First-principles data

* AsBi3In4 (space group P-43m), lattice parameters set to Ga4AsBi3 values: r2SCAN+D3(BJ) density of electronic states g(E) within roughly 0.2 eV on either side of the Fermi level 0.014 states/eV per atom
* Pt6SiGe3 (space group C2/m): HSE06 hybrid DFT density of electronic states g(E) within roughly 0.2 eV on either side of the Fermi level 0.297 states/eV per atom
* HfN4TiZr2 (space group Cmmm): r2SCAN meta-GGA density of electronic states g(E) within roughly 0.2 eV on either side of the Fermi level 0.386 states/eV per atom
* TiVS2Te2 (space group P-6m2): vdW-DF-C09 density of electronic states g(E) within roughly 0.2 eV on either side of the Fermi level 0.726 states/eV per atom, spin polarisation near the Fermi level 5.37 %, largest atomic spin magnetic moment 0.905 μ_B
* GaN2SiTa4 (space group P-6m2), lattice parameters set to V4GaSiN2 values: MS2 density of electronic states g(E) within roughly 0.2 eV on either side of the Fermi level 0.387 states/eV per atom
* AgInSb (space group Fmmm): r2SCAN meta-GGA (remark: doubtful: it relaxed to a cell whose proportions differ from the given one's by over 8%) density of electronic states g(E) within roughly 0.2 eV on either side of the Fermi level 0.429 states/eV per atom, Drude plasma energy ħω_p averaged over directions 5.795 eV, direction-averaged ρλ 13.42 10⁻¹⁶ Ω m²
* BRh2RuSc (space group P4/mmm): LDA+SOC density of electronic states g(E) within roughly 0.2 eV on either side of the Fermi level 0.548 states/eV per atom
* RhV (space group P2/m), +2% (001) biaxial strain: HSE06 hybrid DFT density of electronic states g(E) within roughly 0.2 eV on either side of the Fermi level 0.382 states/eV per atom, energy difference ΔE with respect to the unstrained lattice 12.18 meV atom⁻¹, average in-plane stress (σ_xx + σ_yy)/2 (tensile > 0) 7.056 GPa
* Mg4Zn3Ga (space group P4/mmm): rev-vdW-DF2 density of electronic states g(E) within roughly 0.2 eV on either side of the Fermi level 0.313 states/eV per atom
* NTi (space group P-62m): HISS density of electronic states g(E) within roughly 0.2 eV on either side of the Fermi level 0.301 states/eV per atom
* Ga2LaNi2 (space group I4/mmm): WC density of electronic states g(E) within roughly 0.2 eV on either side of the Fermi level 0.860 states/eV per atom
* antiperovskite AlCLu3: GGA-PBEsol density of electronic states g(E) within roughly 0.2 eV on either side of the Fermi level 0.217 states/eV per atom
* Nb6PtW (space group I4/mmm): r2SCAN+D3(BJ)+SOC density of electronic states g(E) within roughly 0.2 eV on either side of the Fermi level 0.718 states/eV per atom
* MgNb2Rh3 (space group P4/mmm): GGA-PBEsol density of electronic states g(E) within roughly 0.2 eV on either side of the Fermi level 0.858 states/eV per atom, Drude plasma energy ħω_p averaged over directions 5.798 eV, Drude ħω_p (ab-plane component) 6.150 eV, Drude plasma frequency for light polarized along c 5.021 eV, direction-averaged ρλ 7.780 10⁻¹⁶ Ω m², basal-plane ρλ 6.810 10⁻¹⁶ Ω m²
* B2CCuNiY (space group I-4m2): r2SCAN meta-GGA density of electronic states g(E) within roughly 0.2 eV on either side of the Fermi level 0.454 states/eV per atom, Drude plasma energy ħω_p averaged over directions 4.737 eV, Drude ħω_p (ab-plane component) 4.970 eV, Drude plasma frequency for light polarized along c 4.234 eV, direction-averaged ρλ 11.00 10⁻¹⁶ Ω m², basal-plane ρλ 9.639 10⁻¹⁶ Ω m²
* AlPt5Sn (space group P4/mmm): r2SCAN meta-GGA density of electronic states g(E) within roughly 0.2 eV on either side of the Fermi level 0.428 states/eV per atom